According to r²SCAN with HSE06 band edges, B at an interstitial site in sphalerite (ZnS) (in the growth that favours it most, with chemical potentials relative to the elements of -0.04 eV for B) (remark: a lower state may be missing; not checked against measurements) has an E_form at the VBM (q = +2) of 1.53 eV, an E_form at the VBM (q = +1) of 2.47 eV, an E_form at the VBM (q = 0) of 4.59 eV, an E_form at the VBM (q = -1) of 7.43 eV and a defect formation energy with E_F halfway between the VBM and CBM of 4.16 eV.
According to r2SCAN meta-GGA, an O atom (bonded to 4 In; 3.13 Å from the defect) at an O vacancy holding one H (charge +1; as H on metal; the missing O was bonded to 4 In; nearest metals In at 2.0 Å, In at 2.3 Å, In at 2.4 Å, In at 2.8 Å and In at 4.0 Å) in In2O3 in the amorphous state (remark: not checked against measurements; a learned potential made the glass; without the cell's charged background, about 0.2 eV higher per unit of positive charge; with the core hole its sign may differ) has an initial-state ΔBE(O 1s) vs. the O mean in the defect-free film of -0.10 eV and an initial-state oxygen 1s core-electron binding energy minus that of the same atom without the defect of 0.23 eV.
According to r2SCAN meta-GGA, Ru solute at the Σ11 (113)/[1-10] symmetrical tilt grain boundary of bcc Mo (one solute atom per 0.99 nm²) (remark: this method missed its lab check) has a solute segregation energy to the lowest-energy site from a substitutional site in bulk Mo (negative if bound) of -1.11 eV.
At the r2SCAN meta-GGA level, a pair made of a P atom occupying a C lattice site and a Ti atom occupying a Si lattice site in 4H-SiC (4H polytype, charge +1, C3v symmetry, atom: the defect's P, with 3 Si and 1 Ti as neighbours) shows an Einstein frequency along the stiffest axis (all other atoms fixed) of 455 1/cm, an Einstein wavenumber along the intermediate principal axis (all other atoms fixed) of 452 1/cm and an Einstein-oscillator wavenumber ν̃_E for one atom vibrating along its axis of smallest force constant in an otherwise rigid lattice of 430 1/cm.
At the r²SCAN+rVV10 level, monoclinic Hf0.5Zr0.5O2 (P21/c) alloyed with Al and P at 6.25% and 6.25% of the metal sites, respectively (stress-free, one quasi-random Hf14Zr14Al2P2O64 cell) (remark: a more distorted form of the stress-free monoclinic phase is lower) shows a volumetric mass density of 7.384 g/cm^3 and an effective polar phonon frequency of 352 1/cm.
According to r2SCAN meta-GGA, N on O's site next to N on O's site in HfO2 [Pca21] (in its lowest form at each charge) (remark: not checked against measurements) has a relaxation volume in charge state +3 with the Fermi level at the valence band maximum of 11.3 Å³ and a relaxation volume ΔV_rel of the +3 charge state, Fermi energy at the conduction band edge of 16.7 Å³.
At the r2SCAN meta-GGA level, an O atom (bonded to 2 In and 2 Zn; 3.17 Å from the defect) at an O vacancy (charge 0; the missing O was bonded to 3 In and 1 Zn; nearest metals Zn at 1.6 Å, In at 2.1 Å, In at 2.3 Å, In at 2.8 Å and In at 2.9 Å) in In-Ga-Zn oxide (amorphous, 5:1:6 metal atomic ratio) (remark: not checked against measurements; a learned potential made the glass; with the core hole its sign may differ) shows an initial-state ΔBE(O 1s) vs. the O mean in the defect-free film of -0.61 eV and an initial-state oxygen 1s core-electron binding energy minus that of the same atom without the defect of -0.15 eV.
At the RPBE level, Mg at the Σ3(111)[1-10] coherent twin boundary in fcc Ir (1.3 solute atoms per nm²) (remark: the same calculation in r2SCAN missed its lab check) shows a lowest segregation energy E_seg,min with respect to the most stable solute site in bulk Ir (negative if bound) of -0.18 eV.
According to rev-vdW-DF2//r²SCAN+rVV10, the reaction Zr(NEtMe)4 → Zr(NEtMe)3* + NEtMe* (dissociative adsorption) on bare Si(100)-p(2×2) with buckled dimers (1.18 nm² cell) (remark: r2SCAN+rVV10 missed its lab check on barriers; a higher saddle may lie on the way; crowded by its periodic images; the saddle covers only a later part of the step; the saddle covers only part of the step) has a backward energy barrier of 0.18 eV.
According to HSE06 hybrid DFT, a pair made of a Ga atom occupying an Al lattice site and a missing O atom in alpha-Al2O3 (charge +1, spin 1/2, about C1 symmetry, nucleus: Ga with 5 O at 1.90 to 2.06 Å, part of the defect and with the most spin) (remark: this charge is never the stable one; the isotropic part lacks core polarization) has a principal value of A(⁶⁹Ga) closest to zero of 1221 MHz, an intermediate-magnitude principal value of the ⁶⁹Ga hyperfine tensor of 1222 MHz and a ⁶⁹Ga principal hyperfine coupling constant (largest in magnitude) of 1390 MHz.
At the r2SCAN meta-GGA level, an In atom (bonded to 6 O; 3.58 Å from the defect) at an O vacancy holding one H (charge +1; as H on metal; the missing O was bonded to 2 In and 2 Zn; nearest metals Zn at 1.9 Å, In at 2.1 Å, Zn at 2.6 Å, In at 3.0 Å and In at 3.6 Å) in amorphous In-Zn oxide (In:Zn = 1:1) (remark: such values missed their lab check, which had only other elements; a learned potential made the glass) shows a C_Q(¹¹⁵In) of -230 MHz and a η (EFG) of 0.82.
According to r2SCAN meta-GGA, a pair made of an Al atom occupying a Ga lattice site and a Si atom occupying a Ga lattice site in hexagonal GaN (charge +1, Cs symmetry, atom: the defect's Si, with 4 N as neighbours) (remark: further local modes may be missing) has an Einstein frequency along the stiffest axis (all other atoms fixed) of 542 1/cm, an Einstein wavenumber along the intermediate principal axis (all other atoms fixed) of 538 1/cm and an Einstein-oscillator wavenumber ν̃_E for one atom vibrating along its axis of smallest force constant in an otherwise rigid lattice of 525 1/cm.
At the r2SCAN meta-GGA level, a Zn atom (bonded to 5 O; 3.89 Å from the defect) at interstitial H (charge -1; as a hydroxyl; nearest metals Ga at 2.4 Å, Ga at 2.4 Å, Zn at 2.6 Å, Ga at 3.2 Å and Ga at 3.3 Å) in a-InGaZnO4 cooled at a rate of 3 × 10¹² K/s (remark: not checked against measurements; a learned potential made the glass; it may ionize in a larger cell; metals trap two of the electrons, and in HSE06 such forms are almost never as stable as charge +1; without the cell's charged background, about 0.2 eV higher per unit of positive charge; with the core hole its sign may differ) shows an initial-state ΔBE(Zn 1s) vs. the Zn mean in the defect-free film of 0.01 eV and an initial-state zinc 1s core-electron binding energy minus that of the same atom without the defect of 0.17 eV.
At the r²SCAN+rVV10 level, a shorted capacitor of polar (Pca21) Hf0.5Zr0.5O2 (001) between W(110) electrodes (8 cation planes thick, ordered alloy, bcc W strained to fit the film, abrupt single-domain model, polarization counted from cubic fluorite, with Sc in place of all the outermost cations and 1/2 O removed for each outermost cation at its top interface, at the bottom electrode) (remark: this method missed its lab check; includes any change in the interface's bonding) shows an n-type SBH difference between polarization states (away from minus toward the electrode) of -0.64 eV and an effective interfacial screening length of -0.058 Å.
At the HSE06 ΔSCF on r²SCAN geometries level, a pair made of a Be atom occupying a Ga lattice site and a F atom occupying an O lattice site in β-Ga2O3 (charge 0, on the Ga site with 4 O at 1.84 to 1.87 Å and the O site with 3 Ga at 1.84 to 1.94 Å, atom: F with 2 Ga at 2.02 Å, 1 Be at 2.31 Å and 1 O at 2.59 Å, part of the defect) (remark: such values missed their lab check, which had only other elements) shows a F 1s core-level shift with respect to F_O in the +1 charge state of -1.38 eV.
According to transition-state theory with Eckart tunneling on r²SCAN-D4//ωB97X-D3(BJ), the gas-phase oxidative addition of CH3OH to RhH(CO)3 to form RhH2(CH3O)(CO)3 (remark: the same calculation in ωB97M-V missed its lab check on rates; may be far slower at low pressure) has a log₁₀[k_∞(100 °C)/(cm³ molec⁻¹ s⁻¹)] of -31.8, a log₁₀[k_∞(200 °C)/(cm³ molec⁻¹ s⁻¹)] of -28.2, a log₁₀[k_∞(300 °C)/(cm³ molec⁻¹ s⁻¹)] of -25.8 and a log₁₀[k_∞(400 °C)/(cm³ molec⁻¹ s⁻¹)] of -24.0.
At the ωB97M-V/SMD//B3LYP-D4 level, Si–H bond oxidation in SiF3-H by aqueous ClO⁻ (3 further explicit waters, etchant at 1 mol/L, multistep oxidation) (remark: this method missed its lab check; the change with temperature is unreliable; only the oxidant's O transfer was searched, and its Cl transfer may be much faster) shows a Gibbs free energy barrier at 80 °C (largest rise from the reactants or any preceding minimum, including off-path minima) of 67.7 kJ/mol and a log10 of the per-bond transition state theory rate in s⁻¹ at 80 °C in 1 M etchant of 2.9.
At the r²SCAN+rVV10 level, an antipolar Pbca Hf0.5Zr0.5O2 (100) slab in vacuum (7 cation layers) (indexed on a 10.0 × 5.2 × 5.1 Å cell, Hf and Zr in alternate planes, bare) (remark: this method missed its lab check) shows a bulk-referenced out-of-plane strain between cation planes 1 and 2 (labeled from the higher-vacuum-level side) of -2.2 %, a bulk-referenced out-of-plane strain between cation planes 2 and 3 (labeled from the higher-vacuum-level side) of 12.6 %, a bulk-referenced out-of-plane strain between cation planes 3 and 4 (labeled from the higher-vacuum-level side) of -0.4 % and a bulk-referenced out-of-plane strain between cation planes 4 and 5 (labeled from the higher-vacuum-level side) of 0.0 %.
At the GGA-PBEsol level, the band of the O-H stretch of hydrogen-bonded OH bonded to Si (the higher in wavenumber of 2 such; one mode per cell) at the reacting site after the step O-H* + SiMe3(NC4H8) → O-SiMe2(NC4H8)* + CH4 on α-cristobalite SiO2(101) with 4.9 single silanols per nm² (1.6 nm² cell) (remark: not checked against measurements; the product may have lower forms; rough, from few k-points) shows an IR intensity per cell summed over both in-plane directions of 1100 km/mol.
According to GGA-PBEsol, monoclinic Hf0.5Zr0.5O2 (P21/c) alloyed with Sr and W at 6.25% and 6.25% of the metal sites, respectively (stress-free, one quasi-random Hf14Zr14Sr2W2O64 cell) (remark: not checked against measurements) has a relative energy with respect to the ferroelectric Pca2_1 phase of -37.1 meV per formula unit.
At the r²SCAN+rVV10 level, a wurtzite-phase ZnO (0001) layer between two grounded Mo-terminated MoN (0001) contacts (8 cation planes thick, NiAs-type MoN strained to fit the film, single domain, planes counted from the interface that the polarization points away from) (remark: not checked against measurements; an interface reacted) shows a local cation–anion polar displacement normal to the interface at cation plane 1 of 1.28 Å, a local cation–anion polar displacement normal to the interface at cation plane 2 of 0.67 Å, a local cation–anion polar displacement normal to the interface at cation plane 3 of 0.64 Å, a local cation–anion polar displacement normal to the interface at cation plane 4 of 0.63 Å, a local cation–anion polar displacement normal to the interface at cation plane 5 of 0.62 Å and a local cation–anion polar displacement normal to the interface at cation plane 6 of 0.60 Å.
At the r²SCAN on r²SCAN+rVV10 geometries level, a C atom (in C2H5S; bonded to 3 H and C) of reacted EtSH (split into C2H5S (on Zn) and H2O (with OH from the slab, with no bond to the surface)) on hydroxylated wurtzite ZnO(10-10) (OH_t 3.0 nm⁻², OH_br 3.0 nm⁻², H2O 3.0 nm⁻²) (coverage 0.75 per nm²) (remark: other products may be lower) shows a Bader charge on C in the ground state of 0.06 e, a q_Bader(C) with the core hole (hole charge included) of -1.09 e and a screening electrons gained by the adsorbate with the core hole (Bader count, which overstates charge transfer) of 0.14.
According to rev-vdW-DF2, an ordered monolayer of the thiol C7H8S (R-SH → RS* + ½ H2, R = benzyl) on pristine Ta(110) (remark: this kind of calculation missed its lab check; at one density or more, a packing with broken molecules is lower, so the layer may not last; at one density or more, a ring has leant over, and binds through its carbons) has a grafting density giving the lowest per-molecule energy (of 3.72, 4.35 and 5.21) of 3.72 molecules/nm².
At the ωB97M-V/C-PCM//B3LYP-D4 level, F⁻-mediated splitting of Si(OSiH3)2F-OSiH3 (SiO2 model cluster) at its Si–O bond under aqueous conditions (3 further explicit waters, etchant at 1 mol/L, associative path) (remark: this method missed its lab check) shows a Gibbs free energy of the intermediate (adduct) relative to the separated reactants at 25 °C of 1.3 kJ/mol.